{"formula": "monoclinic HfO2", "sg": "P2_1/c", "case": "Bi atom occupying a Hf lattice site, net spin 0 μB at charge +1 and 1 μB at charge 0", "xc": "HISS", "remark": "one charge is never the lowest (negative U); the host also self-traps holes; such values missed their lab check", "luminescence band width at 0 K for capture of a hole by the defect with charge 0 [eV]": 0.60}
{"formula": "4H-SiC", "case": "Au atom occupying a Si lattice site, on the hexagonal site of Si, net spin 2 μB at charge +1 and 3 μB at charge 0", "xc": "hybrid DFT (HSE06)", "remark": "such values missed their lab check", "emission FWHM at 0 K for electron capture in charge state +1 [eV]": 0.33}